[HSE06] La₂Au₆Al intermetallic (P-3m1) (remark: doubtful): density of states N(E) averaged over approximately E_F ± 0.2 eV = 0.349 states/eV per atom